First-principles data

r2SCAN+rVV10 run on C4S6 (P21/c), (11-1)-oriented surface finished: surface energy σ = 0.19 J m-2
r2SCAN+rVV10 run on Ag4Hg3Sn2Se9 (P1) finished: volume = 27.6 A^3/atom
r2SCAN run on Zr2CuGe2 (C2/m), (20-1) surface finished: surface energy σ = 1.51 J m-2
r2SCAN run on Ca3Ir4Si4 (I-43m) finished: formation enthalpy = -0.97 eV/atom
r2SCAN run on Pr2GeS (P4/mmm) (remark: 4f moments left out) finished: net spin moment = 0.00 μB per atom
r2SCAN+rVV10 run on Ag2SiS3 (Cmc21) finished: density = 4.51 g/cm3, decomposition energy (negative if stable) = 16 meV/atom, cohesive energy (E_coh) = 3.85 eV/atom; vs experiment: Ag2SiS3 (monoclinic, P21/c): density = 4.3988 g/cm³ (calculated from X-ray cell)
r2SCAN run on Ta2NiRh5 (Pbam) finished: net spin moment = 0.00 μB per atom
r2SCAN run on half-Heusler HfRhBi finished: density = 12.59 g/cm3, decomposition energy (negative if stable) = -98 meV/atom, cohesive energy (E_coh) = 5.45 eV/atom
r2SCAN run on V15SbP64 (C2) finished: density = 3.55 g/cm3, decomposition energy (negative if stable) = 27 meV/atom, cohesive energy (E_coh) = 4.01 eV/atom
HSE06 run on Gd3(BO3)2(OH)3 (Cc) finished: theoretical energy band gap = 7.05 eV
r2SCAN+rVV10, without spin-orbit coupling, over all directions run on Tl2HgSiSe4 (I-42m) finished: CBM effective mass = 0.51 m_e
r2SCAN+U run on Li5Mn9TiO20 (P-1) finished: volume = 10.2 A^3/atom